Computed values

According to DFT-r2SCAN, BaMg4Au (space group Pmma) has a distance between the nearest magnesium and gold atoms of 2.69 Å and a distance between the nearest barium and gold atoms of 3.36 Å.

According to DFT-r2SCAN, tetragonal Ba2GaIn4Mg3 (space group P-4m2, #115) has a distance between the nearest magnesium and indium atoms of 2.88 Å, a distance between the nearest indium and gallium atoms of 2.89 Å and a distance between the nearest barium and indium atoms of 3.67 Å.